formula & space group & system & method & remark & result \\
\hline
a-InGaZnO (In:Ga:Zn = 2:1:2) & - & O atom (neighbours Ga at 1.80 Å (which has 5 O), Zn at 1.94 Å (4 O), In at 2.08 Å (6 O)), pristine, quenched model 2, 1 eV broadening, energies calibrated against the measured ZnO peak & LAK with a full core hole on r2SCAN geometries & not checked against measurements; a learned potential made the glass & cross section at the 1st of 2 maxima in the O K-edge NEXAFS spectrum 1.16 Mb; absolute height of the 2nd of 2 peaks in the oxygen K-edge absorption spectrum 0.86 Mb \\
4H-silicon carbide & - & complex of Al replacing Si and interstitial O, 4H polytype, charge -1, on the Si site with 4 C at 1.88 to 1.89 Å, atom: O with 1 C at 1.42 Å, 1 Si at 1.60 Å and 1 Al at 2.20 Å, part of the defect & r2SCAN & - & net Bader charge on O in the ground state -1.48 e \\
Mg-substituted rutile TiO$_{2}$ with interstitial hydrogen (8-f.u. supercell, 1 Mg_Ti, 2 H_i) & - & minimum-energy arrangement among those tried, cell and ions relaxed to zero stress, Cm, a ≤ b along the undistorted rutile axes, single-domain state, fixed cell, 0 K & PBEsol & the same calculation in r2SCAN+rVV10 missed its lab check; undoped rutile TiO2 comes out much too soft & lowest principal static dielectric constant 38.4; middle eigenvalue of the static dielectric tensor 45.3; highest principal value of the static permittivity tensor 102 \\
CH$_{3}$NH$_{2}$ on Ni-terminated δ-Ni$_{2}$Si(100), axes b < a < c & - & - & rev-vdW-DF2 & this method missed its lab check on binding energies & ΔG$_{ads}$ (harmonic approximation, 200 °C, 10 Pa) -0.19 eV; ΔG$_{ads}$ (harmonic approximation, 300 °C, 10 Pa) 0.05 eV; ΔG$_{ads}$ (harmonic approximation, 400 °C, 10 Pa) 0.29 eV \\
nickel disilicide (NiSi$_{2}$) & Fm-3m & random distribution of interstitial nitrogen, N$_{defects}$/N$_{sites}$ = 12.1/100 & r2SCAN on PBEsol geometries & not fully relaxed & estimated relative weight of Ni states in the Fermi-level PDOS 64 %; estimated relative weight of Si states in the Fermi-level PDOS 30 %; estimated relative weight of N states in the Fermi-level PDOS 6 % \\
hydroxylated h-La$_{2}$O$_{3}$(0001) slab carrying 10.0 OH groups per nm² & - & band of the O-H stretch of hydrogen-bonded OH bonded to three La (one mode per cell), lateral cell size 1.2 nm² & PBEsol & not checked against measurements; one of several forms of this termination; rough, from few k-points & IR band intensity per simulation cell (sum over both field directions parallel to the surface) 2900 km/mol \\
fourth transition state in the aqueous cleavage of the Si-N bond of Si(NH2)2F-NHSiH3 (a cluster model of silicon nitride) by H2SO4 & - & 3 further explicit waters, etchant at 1 mol/L, its parts already together, associative path; at this point: Si-O forms & B3LYP-D4/C-PCM & - & Si–N(leaving group) distance 1.764 angstrom; imag. freq. (abs. value) 63 cm⁻¹; incipient Si–O bond length 2.251 angstrom; ∠(forming bond, bond to LG) 174 deg \\
(110) face of bare tungsten & - & ordered monolayer of the phosphonic acid C12H27O3P (R-PO(OH)2 → RPO3* + H2, R = dodecyl), 3.54 molecules/nm², 1 per cell & r2SCAN+rVV10 on rev-vdW-DF2 geometries & this kind of calculation missed its lab check; such changes were mostly too negative & work function shift ΔΦ on coating -1.70 eV \\
amorphous phase of InGaZnO$_{4}$ & - & one H2 molecule, at one cell's bottleneck, in a ring of 1 Ga, 1 In, 2 Zn and 4 O atoms, centred 2 Å from the nearest atom of the undisturbed glass, closest contact H to Zn 1.97 Å, at the transition state & r2SCAN+rVV10 & a learned potential made the glass; bonds of the glass change; for the intact gas, which may also react with the glass & sum of the net Bader charges of the molecule's atoms -0.02 e; intramolecular bond length 0.753 angstrom; largest single-atom displacement of the glass network 1.37 angstrom; deformation energy of the glass 0.76 eV \\
substitutional Sn on an Ga site with added H near the amorphous Al$_{2}$O$_{3}$/amorphous InGaZnO$_{4}$ interface & - & 0.6 Å into the a-InGaZnO$_{4}$ from interface 1 & HSE06 & one site in one model; shallow levels aren't counted & stable defect charge from VBM to CBM of amorphous InGaZnO$_{4}$ 2 e \\
(100) HfF$_{4}$ & - & reaction HfH2* + F* + SiH4(g) → HfH3* + SiH3F(g) at a top Hf atom (originally bonded to 6 F), lateral cell area of 1.52 nm² & ωB97M-V//r2SCAN+rVV10 & not checked against measurements & reaction energy ΔE for taking up the ligand 1.06 eV \\
bare TiN(100) surface & - & reaction [C4H9S]* + Ru(dmbd)(CO)3 → [C4H9S]Ru(dmbd)(CO)2* + CO (Ru(dmbd)(CO)3 = tricarbonyl(2,3-dimethylbutadiene)ruthenium) at a full inhibitor layer of butanethiol (bound by BuSH → C4H9S* + ½ H2; 5.6 per nm²), less one molecule per cell,, lateral cell area: 1.78 nm² & optB88-vdW//r2SCAN+rVV10 & not checked against measurements; a spectator ligand has slipped on or left its metal; the reference layer relaxed to a lower form; the separated products may be too high & ΔE, separated reactants → separated products 1.93 eV \\
splitting of surface-bound MoONCl$_{3}$ into surface-bound MoONCl$_{2}$ and one chlorine adatom on the (001) face of beta-Mo$_{2}$N terminated by molybdenum and nitrogen & - & - & RPBE//rev-vdW-DF2 & this method puts whole depositions too far uphill & reaction energy with each species adsorbed separately -1.74 eV \\
gaseous Ni(PH3) & - & name: (phosphine)nickel & binary-encounter-Bethe (BEB) theory on Hartree-Fock orbitals with an ωB97M-V threshold & not checked against measurements; its ionization threshold is unsure; Hartree-Fock's electronic state may differ from DFT's & electron-impact ionization rate constant (Maxwellian EEDF, T$_{e}$ = 2 eV) 7.4e-16 m³/s; electron-impact ionization rate constant (Maxwellian EEDF, T$_{e}$ = 3 eV) 3.5e-15 m³/s; electron-impact ionization rate constant (Maxwellian EEDF, T$_{e}$ = 5 eV) 1.6e-14 m³/s; electron-impact ionization rate constant (Maxwellian EEDF, T$_{e}$ = 10 eV) 6.8e-14 m³/s \\
bare copper(111) & - & (cyclopentadienyl)trimethoxohafnium adsorbed, lateral cell area: 0.88 nm² & r2SCAN+rVV10 & - & energy of molecular adsorption, with negative values meaning bound -1.34 eV \\
2×1-reconstructed (100) face of silicon with one hydrogen atom chemisorbed on every dimer atom & - & band of the Si-H stretch of SiH bonded to three Si (2 modes per cell) at the reacting site after the step Si-H* + Si(nPr)Cl3 → Si-Si(nPr)Cl2* + HCl, lateral cell size 1.2 nm² & PBEsol & not checked against measurements; the product may have lower forms; rough, from few k-points & IR band intensity per simulation cell (sum over both field directions parallel to the surface) 33 km/mol \\
gas-phase ligand-exchange reaction HfI4 + AlCl3 → HfClI3 + AlCl2I & - & - & collision-limit rate theory on PW6B95-D3(BJ)//ωB97X-D3(BJ) & not checked against measurements; no saddle was found, and the real rate may be far lower & log10 rate constant (upper bound, cm3 molecule-1 s-1, 100 °C, high-P limit) -9.7; log10 rate constant (upper bound, cm3 molecule-1 s-1, 200 °C, high-P limit) -9.6; log10 rate constant (upper bound, cm3 molecule-1 s-1, 300 °C, high-P limit) -9.6; log10 rate constant (upper bound, cm3 molecule-1 s-1, 400 °C, high-P limit) -9.6 \\
wurtzite Al$_{0.75}$Sc$_{0.25}$N co-doped with Si on 4.17% of cation sites and C on 4.17% of anion sites & - & fully relaxed, single Al$_{34}$Sc$_{12}$Si$_{2}$C$_{2}$N$_{46}$ SQS & PBEsol & the same calculation in r2SCAN+rVV10 missed its lab check & squared thickness-mode coupling factor k_t² 20.0 % \\
free-standing (010) slab of monoclinic (P21/c) Hf$_{0.5}$Zr$_{0.5}$O$_{2}$ with 6 cation layers & - & strained -1.5% along both in-plane axes, Hf and Zr on alternating atomic planes, nothing adsorbed & r2SCAN+rVV10 & not checked against measurements & average bond length d$_{avg}$ in cation layer 1 counted from the side where the vacuum level is higher 2.069 angstrom; average bond length d$_{avg}$ in cation layer 2 counted from the side where the vacuum level is higher 2.124 angstrom; average bond length d$_{avg}$ in cation layer 3 counted from the side where the vacuum level is higher 2.119 angstrom; average bond length d$_{avg}$ in cation layer 4 counted from the side where the vacuum level is higher 2.118 angstrom; average bond length d$_{avg}$ in cation layer 5 counted from the side where the vacuum level is higher 2.125 angstrom; average bond length d$_{avg}$ in cation layer 6 counted from the side where the vacuum level is higher 2.073 angstrom \\
amorphous HfO$_{2}$ surface with an OH density of 6.7 nm⁻² & - & reaction [C2H5O]* + Ru(EtCp)2 → EtCp* + [C2H5O]Ru(EtCp) (Ru(EtCp)2 = bis(ethylcyclopentadienyl)ruthenium) at a full inhibitor layer of ethanol (bound by EtOH + OH* → C2H5O* + H2O; 5.9 per nm²), lateral cell area: 1.19 nm² & optB88-vdW//r2SCAN+rVV10 & not checked against measurements; an inhibitor lifts off the surface, over an unknown barrier; from a constrained structure, not a true saddle; one patch of a glass that a learned potential made & E$_{TS}$ − E(separated reactants) 3.78 eV; activation barrier from the adsorbed state 4.85 eV \\
gaseous methoxytrimethylsilane (SiMe3(OMe)) & - & C atom (bonded to 3 H and Si; one of 3 alike), isolated molecule & PBEsol ΔSCF on r2SCAN+rVV10 geometries & - & C 1s BE (vs. E$_{vac}$, one-point calibration to experiment) 289.88 eV; ΔBE(C 1s) vs. gas-phase CH$_{4}$ (reference C bonded to 4 H) -0.96 eV \\
one CO molecule on free-standing graphene with a six-atom hole (one ring) whose 6 rim atoms are replaced by N & - & - & HSE06-D3(BJ) on r2SCAN+rVV10 geometries & r2SCAN+rVV10 missed its lab check on the few such cases measured; one such state, which may not be the lowest & energy relative to the free gas (chemisorbed) 0.43 eV \\
aqueous conversion of [W(OH)3(H2O)3]⁺ (distorted octahedral, triplet) to [WO(OH)(H2O)4]⁺ (octahedral, singlet) & - & water gained or lost referenced to the liquid & PBE0-D3(BJ)/SMD//B3LYP-D4 with no outer waters & not checked against measurements & ΔG° at 25 °C 39.5 kJ mol⁻¹ \\
dissociation of Mo(N(CH$_{3}$)$_{2}$)4* into Mo(CH$_{3}$NCH$_{2}$)(N(CH$_{3}$)$_{2}$)3* and H* on Mo(110) with 24.0 preadsorbed B atoms per nm² & - & simulation cell of 1.75 nm² in the surface plane & harmonic transition-state theory on rev-vdW-DF2 & this method missed its lab check on clean surfaces' barriers; the search may have missed a lower arrangement of the layer & log10 of the forward rate constant in s⁻¹ at 200 °C 5.3; log10 of the forward rate constant in s⁻¹ at 300 °C 6.7; log10 of the forward rate constant in s⁻¹ at 400 °C 7.7; log10(k$_{rev}$/s⁻¹) at 300 °C, per site at unit coverages -2.6; log10 of the probability of reaction per surface impingement from the gas at 300 °C 0.0 \\